Computed values

CH$_{3}$CH$_{2}$I* → CH$_{3}$CHI* + H* on Mo(110) already carrying 10.7 × 10¹⁴ O adatoms/cm², lateral cell area: 1.12 nm² | harmonic transition-state theory on rev-vdW-DF2 (remark: this method missed its lab check on clean surfaces' barriers; the layer has a lower arrangement that the search missed; the layer rearranges into a higher form than its reference, and a lower one may exist; any barrier to entering the layer is left out; further bonds break past the saddle) | log10 of the reactive sticking coefficient at 300 °C, neglecting site blocking by the layer: -2.8
surface reaction SiH$_{3}$CH$_{3}$(ad) → SiH$_{2}$CH$_{3}$(ad) + H(ad) on the Si termination of C54-TiSi$_{2}$(111) in the presence of 5.9 preadsorbed I atoms per nm², lateral cell area: 1.36 nm² | harmonic transition-state theory on RPBE//rev-vdW-DF2 (remark: the layer has a lower arrangement that the search missed; the layer rearranges into a higher form than its reference, and a lower one may exist) | log10 of the reactive sticking coefficient at 300 °C, neglecting site blocking by the layer: -17.1
SiHCl$_{3}$* → SiCl$_{3}$* + H* on I-precovered, Si-terminated NbSi$_{2}$(10-12) (5.2 I/nm²), lateral cell area: 1.53 nm² | harmonic transition-state theory on r²SCAN+rVV10//rev-vdW-DF2 (remark: the same calculation in rev-vdW-DF2 missed its lab check on clean surfaces' barriers; may be too fast, as any rise to the separated fragments isn't counted) | log10 of the reactive sticking coefficient at 300 °C, neglecting site blocking by the layer: -7.8
reaction Ru(CH2CHCH2)2(cod)* → Ru(CH2CHCH2)(CH2CHCH)(cod)* + H* on Ru(0001) precovered with 7.5 NH per nm², 1.59 nm² cell, cod: 1,5-cyclooctadiene | harmonic transition-state theory on optB88-vdW//rev-vdW-DF2 (remark: the same calculation in rev-vdW-DF2 missed its lab check on clean surfaces' barriers; the layer has a lower arrangement that the search missed; any barrier to entering the layer is left out; may be too fast, as any rise to the separated fragments isn't counted) | log10 of the reactive sticking coefficient at 300 °C, neglecting site blocking by the layer: 0.0
reaction Pt(CH3)2(CO)2* → Pt(CH3)2(CO)* + CO* on Si-terminated PtSi(011) (axes b < a < c) precovered with 17.7 Pt per nm², lateral cell area: 1.58 nm² | harmonic transition-state theory on rev-vdW-DF2 (remark: this method missed its lab check on clean surfaces' barriers; may be too fast, as any rise to the separated fragments isn't counted) | log10 of the reaction probability per incident gas molecule at 300 °C: 0.0
reaction Cu(P(CH3)3)(Cp)* → Cu(Cp)* + P(CH3)3* on Al-terminated θ-CuAl2(001) precovered with 21.9 Cu per nm², lateral cell area: 1.83 nm² | harmonic transition-state theory on rev-vdW-DF2 (remark: this method missed its lab check on clean surfaces' barriers; the layer has a lower arrangement that the search missed; the layer is metastable; may be too fast, as any rise to the separated fragments isn't counted) | log10 of the reaction probability per incident gas molecule at 300 °C: 0.0
the reaction Sc(Me-amd)3* → Sc(Me-amd)2* + Me-amd* on Al/Sc-terminated Al3Sc(111) precovered with 2.0 Me-amd per nm², 2.03 nm² cell, Me-amd: N,N'-dimethylacetamidinate | harmonic transition-state theory on rev-vdW-DF2 (remark: this method missed its lab check on clean surfaces' barriers; the layer rearranges into a higher form than its reference, and a lower one may exist; any barrier to entering the layer is left out; may be too fast, as any rise to the separated fragments isn't counted) | log10 of the reactive sticking coefficient at 300 °C, neglecting site blocking by the layer: -12.9
the reaction Ir(acac)3* → Ir(CH3C(O)CC(CH3)O)(acac)2* + H* on Ir(111) precovered with 3.7 CH3 per nm², 1.61 nm² cell, acac: acetylacetonate | harmonic transition-state theory on RPBE//rev-vdW-DF2 (remark: any barrier to entering the layer is left out; may be too fast, as any rise to the separated fragments isn't counted) | log10 of the reactive sticking coefficient at 300 °C, neglecting site blocking by the layer: -41.8